Computed values

compound, space group, case, functional, density of states within about 0.4 eV of the Fermi energy [states/eV per atom]
tetragonal ZrPdIn5, P4/mmm, -, TM, 0.462
rhombohedral HfZn3Ga3, R-3m, -, vdW-DF3-opt2, 0.282
orthorhombic Hf4TiC2N3, Immm, "P_C center, 1 out of 6", GGA-PBEsol, 0.324
trigonal WSi2C3, P3m1, "B_C center (next to 4 Si), 1 out of 12", HSE, 0.189